DFT results

At the DFT-r2SCAN level, O$_{6}$PtPuZn (space group P$\bar{3}$1c) shows a V/N of 11.9 Å^3/atom. According to r2SCAN+rVV10, KNd$_{3}$Te$_{8}$ (space group P2$_{1}$/c) has a DOS-weighted average of E − E$_{VBM}$ over occupied Te 5p states of -2.24 eV. At the r2SCAN+U level, Li4Cr3Ti5O16 (space group Cm) shows a Cr 3d orbital occupancy per atom of 4.1, a DOS-weighted average of E − E$_{VBM}$ over occupied Cr 3d states of -4.00 eV, a Ti 3d orbital occupancy per atom of 1.9, a DOS-weighted average of E − E$_{VBM}$ over occupied Ti 3d states of -5.66 eV, an O 2p orbital occupancy per atom of 5.0 and a DOS-weighted average of E − E$_{VBM}$ over occupied O 2p states of -5.18 eV. At the r2SCAN+U level, F$_{5}$Ni$_{3}$O (space group Amm2) shows a mean atoms-in-molecules (AIM) basin volume for Ni of 8.6 Å3, a mean atoms-in-molecules (AIM) basin volume for O of 12.3 Å3 and a mean atoms-in-molecules (AIM) basin volume for F of 12.2 Å3. At the r2SCAN+rVV10 shifted to the HSE06 gap level, Au$_{2}$CsPSe$_{4}$ (space group I222) shows a calculated absorption onset relative to the band gap of 0.45 eV, a photon energy hν at the 10 per micron onset of direct absorption of 3.06 eV, an α$_{dir}$(589 nm) of 0.33 per μm and a theoretical maximum power conversion efficiency of a 0.5 μm thick solar cell from direct absorption of 13.8 %. According to DFT-r2SCAN, La4ScZn5 (space group P4/mmm) has a Zn 3d orbital occupancy per atom of 9.9 and a centroid of the occupied Zn 3d PDOS (E$_{F}$ = 0) of -7.22 eV. At the r2SCAN+rVV10 level, CrSeTe (space group P3m1) shows a DOS at E$_{F}$ with SOC of 0.42 per eV per atom. According to r2SCAN+rVV10, Br$_{6}$LiNpRb (space group P$\bar{3}$1c) has a formation energy from the elements of -1.75 eV per atom. According to DFT-r2SCAN, HfZn2Ge2 (space group Cmcm) has a stiffness matrix element C$_{11}$ of 209 GPa, a stiffness matrix element C$_{12}$ of 77.5 GPa, a stiffness matrix element C$_{13}$ of 70.2 GPa, a stiffness matrix element C$_{22}$ of 146 GPa, a stiffness matrix element C$_{23}$ of 77.7 GPa and a stiffness matrix element C$_{33}$ of 208 GPa. At the DFT-r2SCAN level, Ni$_{8}$Pt$_{2}$Zn (space group C2/m) shows a DOS at E$_{F}$ with SOC of 0.94 per eV per atom and a cohesive energy with SOC of 4.47 eV per atom. According to DFT-r2SCAN, EuSi$_{2}$Zn$_{2}$ (space group I4/mmm) has a Eu 5d orbital occupancy per atom of 2.1, a centroid of the occupied Eu 5d PDOS (E$_{F}$ = 0) of -4.12 eV, a Eu 4f orbital occupancy per atom of 6.9, a centroid of the occupied Eu 4f PDOS (E$_{F}$ = 0) of -0.62 eV, a Zn 3d orbital occupancy per atom of 9.9 and a centroid of the occupied Zn 3d PDOS (E$_{F}$ = 0) of -8.24 eV. According to DFT-r2SCAN, Co$_{2}$Ge (space group Pnma) has a principal EFG component V$_{zz}$ at the Ge site of 7.69 ×10²¹ V/m², an electric field gradient asymmetry η at the germanium nucleus of 0.18, an absolute value of the nuclear quadrupole coupling constant of germanium of 36.5 MHz and a highest NQR transition frequency for Ge of 6.06 MHz. According to r2SCAN+U, Ba2Ti6O13 (space group C2/m) has a stiffness matrix element C$_{11}$ of 164 GPa, a stiffness matrix element C$_{12}$ of 95.5 GPa, a stiffness matrix element C$_{13}$ of 90.2 GPa, a stiffness matrix element C$_{22}$ of 306 GPa, a stiffness matrix element C$_{23}$ of 82.4 GPa and a stiffness matrix element C$_{33}$ of 270 GPa. According to r2SCAN+rVV10, Tl3Sc2InSe6 (space group C2/m) has a formation energy from the elements of -1.17 eV per atom. At the DFT-HSE06 level, MoS$_{4}$Ti$_{2}$ (space group C2/m) shows a calculated smallest valence-to-conduction band separation at the same k-point of 0.64 eV. At the r2SCAN shifted to the HSE06 gap level, Ge$_{3}$H$_{2}$K$_{3}$O$_{10}$Tb (space group Pnma) (remark: 4f levels left out) shows a photon energy hν at the 1 per micron onset of direct absorption of 5.83 eV, a calculated absorption onset relative to the band gap of 0.22 eV, a photon energy hν at the 10 per micron onset of direct absorption of 6.58 eV, an α$_{dir}$(589 nm) of 0.00 per μm and a theoretical maximum power conversion efficiency of a 0.5 μm thick solar cell from direct absorption of 0.0 %. According to DFT-r2SCAN, Ga$_{2}$La$_{2}$YZn$_{2}$ (space group R$\bar{3}$m) has a La 5d contribution to N(E$_{F}$) in states per eV per La atom of 1.03, a La 4f contribution to N(E$_{F}$) in states per eV per La atom of 0.16, an Y 4d contribution to N(E$_{F}$) in states per eV per Y atom of 1.34, a Zn 3d contribution to N(E$_{F}$) in states per eV per Zn atom of 0.013, a Ga 4s contribution to N(E$_{F}$) in states per eV per Ga atom of 0.015 and a Ga 4p contribution to N(E$_{F}$) in states per eV per Ga atom of 0.23. At the DFT-r2SCAN level, Ga$_{2}$In$_{2}$Mg$_{5}$ (space group Cmce) shows a mean atoms-in-molecules (AIM) basin volume for Mg of 8.0 Å3, a mean atoms-in-molecules (AIM) basin volume for In of 41.4 Å3 and a mean atoms-in-molecules (AIM) basin volume for Ga of 37.1 Å3. According to DFT-r2SCAN, Ge$_{2}$LiNd (space group Pnma) has a mean interband ε″ (800–2500 nm) of 19. At the DFT-r2SCAN level, LaNi$_{10}$Sc (space group Pmmm) shows a plasma frequency of 3.71 eV, a v$_{F}$,rms of 3.12 ×10⁵ m/s, a ρ$_{0λ}$ product of 12.9 ×10⁻¹⁶ Ω m², a ħω_p,min of 3.44 eV, a maximum plasma frequency of 4.10 eV and a product of bulk resistivity and mean free path (ρ$_{0λ}$) along the optimal axis of 10.4 ×10⁻¹⁶ Ω m². According to DFT-r2SCAN, As$_{2}$O$_{8}$Rb$_{2}$Zr (space group P$\bar{3}$) has an energy separation between the two highest valence bands of 0.00 eV. According to DFT-r2SCAN, Eu$_{6}$O$_{12}$Te (space group R$\bar{3}$) has a saturation magnetisation μ_0M_s of 1.53 T. At the DFT-r2SCAN level, AsCu$_{3}$O$_{4}$ (space group I$\bar{4}$2m) shows a crystal density of 5.71 g/cm3. According to DFT-r2SCAN, AgAu$_{5}$Mg$_{2}$ (space group I4/mmm) has an optical reflectivity R at 450 nm of 61 %, an optical reflectivity R at 550 nm of 63 %, an optical reflectivity R at 633 nm of 76 % and an optical reflectivity R at 650 nm of 79 %.